First-principles data

| crystal | system | functional | remark | result |
|---|---|---|---|---|
| gaseous RuCl3 | name: ruthenium trichloride | PBE0-D3(BJ)//ωB97X-D3(BJ) | not checked against measurements | vertical IE 9.58 eV; IE_ad 9.48 eV; vertical first electron affinity 2.91 eV; EA (adiabatic) 3.59 eV; first VDE of the corresponding monoanion 4.05 eV |
| gaseous MoO2FCl | name: chlorofluorodioxomolybdenum | B2GP-PLYP-D3(BJ)//ωB97X-D3(BJ) | not checked against measurements; spin-contaminated | vertical IE 12.76 eV; IE_ad 12.24 eV |
| gaseous SiF3(acac) | name: (acetylacetonato)trifluorosilane | B2GP-PLYP-D3(BJ)//ωB97X-D3(BJ) | not checked against measurements | vertical IE 10.10 eV; adiabatic IE with rearrangement upon ionization 9.44 eV; vertical first electron affinity 0.65 eV; EA (adiabatic) 1.11 eV; first VDE of the corresponding monoanion 1.51 eV |
| gaseous GeCl2(OEt) | name: dichloro(ethoxo)germanium | ωB97M-V//ωB97X-D3(BJ) | not checked against measurements | vertical IE 9.06 eV; IE_ad 7.91 eV; vertical first electron affinity 2.42 eV; EA (adiabatic) 3.57 eV; first VDE of the corresponding monoanion 4.34 eV |